Simulation summary

N₂O(ads) → N₂(ads) + O(ads) on Rh(111) at an O precoverage of 9.9 nm⁻², in-plane cell area 1.01 nm² by rev-vdW-DF2 (remark: this method missed its lab check on clean surfaces' barriers; the layer rearranges into a higher form than its reference, and a lower one may exist; the barrier may be far too high, as the path may not begin at the reactant's lowest pose; the search may have missed a lower arrangement of the layer) → E_TS − E(separately adsorbed products) 2.28 eV
SiH₂Cl₂* → SiH₂Cl* + Cl* step on Si-terminated Mo₃Si(110) at a PF₃ precoverage of 3.7 nm⁻², in-plane cell area 1.35 nm² by r2SCAN+rVV10//rev-vdW-DF2 (remark: the same calculation in rev-vdW-DF2 missed its lab check on clean surfaces' barriers; the layer rearranges into a higher form than its reference, and a lower one may exist) → E_TS − E(separately adsorbed products) 0.69 eV, apparent activation energy relative to the gas-phase reactant -0.40 eV, TS energy shift, covered minus clean surface, gas-referenced 0.95 eV
SiH₄* → SiH₃* + H* on Cl-precovered Ni/Si-terminated NiSi(111) (6.9 Cl/nm²), in-plane cell area 1.16 nm² by RPBE//rev-vdW-DF2 (remark: the layer rearranges into a higher form than its reference, and a lower one may exist) → E_TS − E(separately adsorbed products) 0.53 eV
elementary step Si₂H₆* + F* ⟶ SiH₃SiH₂* + HF* on F-precovered Ru(0001) at 11.8 F per nm², in-plane cell area 1.02 nm² by RPBE//rev-vdW-DF2 (remark: an adsorbed state may be short-lived; only an estimate, as no saddle converged) → E_TS − E(separately adsorbed products) 2.40 eV
elementary step H₂(ads) + Cl(ads) → HCl(ads) + H(ads) on Co/Si-terminated CoSi(100) at a precoverage of 8.5 Cl nm⁻², in-plane cell area 1.17 nm² by r2SCAN+rVV10//rev-vdW-DF2 (remark: the same calculation in rev-vdW-DF2 missed its lab check on clean surfaces' barriers; the surface itself rearranges; the barrier may be too high, as the path starts above the reactants' lowest state; the slab's lower magnetic state isn't used) → E_TS − E(separately adsorbed products) 1.30 eV